When atomic Cl adsorbed on Si-terminated IrSi(011) (axes b < a < c) precovered with 7.6 Si per nm² (1.57 nm² cell) is calculated with RPBE//rev-vdW-DF2 (remark: the same calculation in rev-vdW-DF2 missed its lab check on clean surfaces; the surface itself rearranges), the adsorption energy (negative if bound) is -3.26 eV and the change in adsorption energy from the clean surface (positive if weaker) is 0.03 eV.